{"compound": "Sn3GeC2Pb2", "space_group": "R3m", "method": "hybrid DFT (HSE06)", "remark": "doubtful: the cell and its end members may not have kept one structure", "energy of mixing ΔE_mix (reference states: Sn₃Ge₃Pb₂ and Sn₃C₃Pb₂, both in space group R3m) [meV per atom]": 139.1}
{"compound": "Sn3Ge2CPb2", "space_group": "R3m", "method": "DFT (r2SCAN)", "remark": "doubtful: the cell and its end members may not have kept one structure", "energy of mixing ΔE_mix (reference states: Sn₃Ge₃Pb₂ and Sn₃C₃Pb₂, both in space group R3m) [meV per atom]": 138.3}